Computed values

| formula | symmetry | functional | result |
|---|---|---|---|
| Hf4 N2 Zn1 | R$\bar{3}$m | r2SCAN | net magnetic moment μ 0.00 μB/atom |
| BaCaBi | I4/mmm | r²SCAN+rVV10 | formation energy per atom -0.86 eV per atom |